Within SevenNet-0 (machine-learned potential), pyrochlore V2Y2O7 is found to have a V/N of 11.8 Å^3/atom.

Sc2PBi [P6_3/mmc] was studied in SCAN, where its average DOS within approximately ±0.2 eV of the Fermi level equals 0.484 states/eV per atom.

Within HSE06 hybrid DFT, Nb2Al [I4/mmm] is found to have a V/N of 17.3 Å^3/atom.

Within vdW-DF3-opt2, niobium monoselenide [P4/nmm] is found to have a V/N of 18.3 Å^3/atom.